At the hybrid DFT (HSE06) level, a Cl dopant on an O site (ClO) in hexagonal lanthanum sesquioxide (substitutional site 1a, first coordination shell 6 × La and 6 × O, average site-to-neighbour distance 2.94 Å) (remark: r2SCAN misplaces the host's 4f levels; a less sure level; may be too shallow; the host's gap may be too narrow; this method missed its lab check) shows a transition level ε(+1/0) measured from the VBM of 4.85 eV and a donor ionization energy (+1/0) of 0.43 eV.

At the r²SCAN+rVV10 level, ZnEt2 adsorbed on bare Ru(0001) (coverage 0.63 per nm², reacted: split into ZnC2H5 (on Ru) and C2H5 (on Ru), 1 Zn-C bond opened) shows a shortest adsorbate–surface Zn–Ru distance of 2.64 Å, a shortest adsorbate–surface C–Ru distance of 2.17 Å and a shortest adsorbate–surface H–Ru distance of 1.94 Å.

At the hybrid DFT (HSE06) level, a Ni dopant on a Zn site (NiZn) in zinc monoselenide (ZnSe) (remark: this method missed its lab check on levels) shows a 0–0 transition energy for hole capture starting from charge state -1 of 1.80 eV, a reorganization energy for hole capture by the q = -1 defect of 0.22 eV, a mean energy of the phonons coupled to hole capture by a centre of charge -1 of 23 meV, a lower-bound estimate of the Huang–Rhys parameter S for hole trapping in charge state -1 of 9.8, a classical activation barrier to radiationless hole capture at a centre of charge -1 of 2.82 eV and a PL peak position for radiative hole capture by the -1 charge state of 1.58 eV.

According to scalar-relativistic CCSD(T), an isolated pair of neutral Tc atoms (lowest electronic state found, relative to the separate atoms) (remark: not checked against measurements; less sure, as one determinant describes the pair poorly) has an E_int at R = 1.5 Å of 8.079 eV.